Calculated properties

According to rev-vdW-DF2//r²SCAN+rVV10, the reaction O-Zr(C5H5)(NMe2)2* + NH3 → O-Zr(C5H5)(NH2)(NMe2)* + HNMe2 (co-reactant's ligand exchange; following O-H* + ZrCp(NMe2)3 → O-Zr(C5H5)(NMe2)2* + HNMe2; the grafted Zr is bonded to one O of the surface) on α-cristobalite SiO2(101) with 4.9 single silanols per nm² (1.63 nm² cell) (remark: r2SCAN+rVV10 missed its lab check on barriers; a barrierless path may exist; a higher saddle may lie on the way; a lower path may exist; other bonds change too) has an Ea from an intermediate of 1.25 eV, a ΔETS with reactants at infinite separation as reference of -0.04 eV, a reverse activation barrier with an intermediate as starting state of 0.29 eV and an overall kinetic barrier for reaction and desorption (largest cumulative climb between any state and a later one) of 1.53 eV.

According to rev-vdW-DF2//r²SCAN+rVV10, the etch step (*Si)SiCl3 + Cl2(g) → *SiCl + SiCl4(g) (Cl2 breaking the last Si-Si back bond) on Si(111) whose top-layer Si atoms each carry one H (1.15 nm² surface cell) (remark: r2SCAN+rVV10 missed its lab check on barriers; a lower path may exist) has an intrinsic activation energy (relative to the adsorbed reactant) of 1.02 eV, a saddle-point energy relative to the separated reactants of 0.74 eV, a reverse activation energy from the adsorbed products of 3.90 eV and an overall barrier height with desorption, max(Ej − Ei) for state j after state i of 1.02 eV.